Calculated properties

Compound, System, Theory, Remark, Ground-state IAO charge of O [e]
ZrO2/SiO2 on Si(001), O atom (bonded to 1 Si at 1.59 Å and 1 Zr at 2.01 Å with an angle of 160°; 0.1 Å into the amorphous ZrO2 from the SiO2/ZrO2 interface nearest the channel's lower face) in a stack, HSE06, one small model of the interface, -0.88